DFT results

When a (10-10)-cut slab of Y₃PtZn₃Si₂ (thickness: approx. 12 Å, indexing: ordered cell) is calculated with HSE12, the WF is 3.0 eV.